Simulation summary

the gas-phase insertion MoO2Cl2 + GeH2 → MoO2(GeH2Cl)Cl
functional: ωB97X-D3(BJ)
Hirshfeld (stockholder) charge of molybdenum in the product: 0.78 e
Hirshfeld (stockholder) charge of germanium in the product: 0.21 e